Computed values

ScNiRuP2 (#119) | DFT-r2SCAN | Sc 3d electron count per atom (filled states) 2.0 | Sc 3d-band center vs. E_F (occupied states) -2.78 eV | Ni 3d electron count per atom (filled states) 8.9 | Ni 3d-band center vs. E_F (occupied states) -2.81 eV | Ru 4d electron count per atom (filled states) 7.6 | Ru 4d-band center vs. E_F (occupied states) -3.44 eV
LiZr3Se6 (#164) | r2SCAN+rVV10 | Zr 4d electron count per atom (filled states) 2.8 | Se 4p electron count per atom (filled states) 4.6 | Se 4p-band center vs. E_F (occupied states) -3.60 eV
Au2GaAl6 (#71) | DFT-r2SCAN | Al 3p electron count per atom (filled states) 2.1 | Al 3p-band center vs. E_F (occupied states) -4.13 eV
Sc(BH4)3 (#226) | DFT-r2SCAN | Sc 3d electron count per atom (filled states) 1.5 | VBM-referenced center of mass of the occupied Sc 3d partial DOS -2.18 eV | B 2p electron count per atom (filled states) 2.7 | VBM-referenced center of mass of the occupied B 2p partial DOS -1.71 eV | H 1s electron count per atom (filled states) 0.9 | VBM-referenced center of mass of the occupied H 1s partial DOS -2.86 eV
Sr2PdZn (#160) | r2SCAN+rVV10 | Pd 4d electron count per atom (filled states) 9.7 | Pd 4d-band center vs. E_F (occupied states) -3.11 eV | Zn 3d electron count per atom (filled states) 10 | Zn 3d-band center vs. E_F (occupied states) -7.47 eV
C20H24Cd2Cl4N2O4 (P-1) | r2SCAN+rVV10 | N 2p electron count per atom (filled states) 3.2 | VBM-referenced center of mass of the occupied N 2p partial DOS -7.67 eV | H 1s electron count per atom (filled states) 0.6 | VBM-referenced center of mass of the occupied H 1s partial DOS -5.93 eV | Cd 4d electron count per atom (filled states) 10 | VBM-referenced center of mass of the occupied Cd 4d partial DOS -7.24 eV
Zr5AgIn3 (#193) | DFT-r2SCAN | In 5p electron count per atom (filled states) 2.5 | In 5p-band center vs. E_F (occupied states) -1.92 eV
Ho4Zn5Ge6 (Cmc21) | DFT-r2SCAN | Ge 4p electron count per atom (filled states) 3.5 | Ge 4p-band center vs. E_F (occupied states) -3.15 eV